Computed values

monoclinic ordered Na<sub>0.5</sub>Li<sub>0.5</sub>Si (C2/c, monoclinic) by PBE -> first-shell ⟨d⟩ at the Si site 2.155 Å